PtPdV6SiGe3 in Pm
functional: DFT-r2SCAN
density of states within about 0.4 eV of the Fermi level: 0.680 states/eV per atom
energy of mixing from PtPdV6Si4 and PtPdV6Ge4 in the Pm structure: -0.929 meV/atom

monoclinic Pd4Pt4Zn3 in No. 8
functional: MS-B86bl
density of states within about 0.4 eV of the Fermi level: 0.801 states/eV per atom

cubic MgInGa4O8 in No. 216
functional: DFT-HSE06
density of states within about 0.4 eV of the Fermi level: 0.083 states/eV per atom

Mo3Co3Al2 in R32
functional: DFT (LDA)
density of states within about 0.4 eV of the Fermi level: 0.905 states/eV per atom

A15 Cr3Ge, Ga_Cr, 1-in-24 replacement
functional: SCAN
density of states within about 0.4 eV of the Fermi level: 0.743 states/eV per atom

tetragonal Co2HfSi2 in No. 139, In_Hf, 20% In-doped
functional: DFT-HSE06
density of states within about 0.4 eV of the Fermi level: 0.279 states/eV per atom

beta′-Mg9Si5
functional: rSCAN
density of states within about 0.4 eV of the Fermi level: 0.073 states/eV per atom

tetragonal Ti2Pt2NiCuAl2 in No. 115, Ag_Ni, 1-in-4 replacement
functional: r2SCAN+rVV10
density of states within about 0.4 eV of the Fermi level: 0.533 states/eV per atom

monoclinic ScRh6Ga5 in No. 12, V_Rh^0 (next to 6 Ga, 6 Rh and 2 Sc), simulation box of 36 atoms
functional: DFT-HSE06
density of states within about 0.4 eV of the Fermi level: 0.219 states/eV per atom

trigonal Hf5S3Se5Te2 in No. 156
functional: rVV10
density of states within about 0.4 eV of the Fermi level: 0.249 states/eV per atom

rhombohedral HfZrTi2N4 in No. 166, H_i^0, simulation box of 32 atoms
functional: DFT-PBEsol
density of states within about 0.4 eV of the Fermi level: 0.371 states/eV per atom

Y2Ir3Ga in R-3m, neutral Ir-on-Y antisite, 48-atom cell
functional: DFT-HSE06
density of states within about 0.4 eV of the Fermi level: 0.482 states/eV per atom

hexagonal HfTe2 (hafnium(IV) telluride) in No. 186, Ta_Hf, 1-in-8 replacement
functional: rVV10
remark: doubtful
density of states within about 0.4 eV of the Fermi level: 0.314 states/eV per atom

Cr2Co3Ir3 in Fmmm
functional: r2SCAN+rVV10
remark: doubtful
density of states within about 0.4 eV of the Fermi level: 0.798 states/eV per atom
spin polarisation near the Fermi level: -52.61 %
largest spin moment on one atom: 2.805 μB

MnS2, Fe substituting for Mn in a sheet, 14.3% Fe
functional: DFT-PBEsol
remark: doubtful: the moment doesn't fit the electron count, so bands are partly filled on this k-mesh
density of states within about 0.4 eV of the Fermi level: 0.445 states/eV per atom
spin polarisation near the Fermi level: -19.98 %
net spin moment of the cell: 16.73 μB
largest spin moment on one atom: 2.500 μB

hexagonal SrCuGe in No. 187, V_Cu^0, simulation box of 24 atoms
functional: r2SCAN+D3(BJ)-ATM+SOC
density of states within about 0.4 eV of the Fermi level: 0.552 states/eV per atom